cubic AgCuNiSn intermetallic [F-43m, cubic], +0.5% biaxial strain in the (001) plane by PW91 => mean atomic volume 15.5 Å³/atom
cubic NaF (sodium fluoride) [F-43m, cubic] by optB88-vdW => energy relative to the rock-salt phase 135.8 meV/atom